Calculated properties

Within DD-r²SCANH with spin-orbit coupling, CsNi(SeH)Se (P21/m) is found to have a calculated band gap of 2.44 eV. ZrMgN$_{2}$ (I4$_{1}$/amd, No. 141) was studied in HSE, where its calculated band gap equals 1.60 eV. NbLaN$_{2}$I$_{2}$ (I4mm, No. 107) was studied in r²SCAN+rVV10, where its net moment equals 0.00 μB/atom. Within r²SCAN, ordered Cs$_{1.5}$Li$_{0.5}$S (P2$_{1}$/m, No. 11) is found to have a calculated band gap of 2.68 eV. Within r²SCAN+rVV10, Ba2P2PoS5 (P-1) is found to have a density of 4.24 g/cm³ and a cohesive energy of 4.20 eV/atom. Within r²SCAN+rVV10, NbTiBa$_{2}$S$_{6}$ (P-6m2, No. 187) is found to have a density of 4.38 g/cm³, an energy above competing phases of -11 meV/atom, a cohesive energy of 5.35 eV/atom and a states at Fermi level of 0.08 per eV per atom. FeZnLiF$_{6}$ (P-42$_{1}$m, No. 113) was studied in r²SCAN+U, where its energy of formation equals -2.74 eV/atom. Fe$_{3}$Lu$_{2}$Si (P6$_{3}$/mmc, No. 194) was studied in r²SCAN, where its energy of formation equals -0.35 eV/atom. MgCu$_{2}$O$_{2}$ (P4$_{1}$2$_{1}$2, No. 92) was studied in HSE, where its calculated band gap equals 2.28 eV. Within r²SCAN fit to orders, Monte Carlo, Na2Mn3S4 (I-42m) (transition: Curie) is found to have a Curie temperature by the fit to orders of 325 K. SrMgTiO4 (Cmc21) was studied in r²SCAN, where its net moment equals 0.00 μB/atom. Within HSE, rhombohedral lead zirconium oxide (R3m, No. 160) is found to have a calculated least direct gap of 4.09 eV.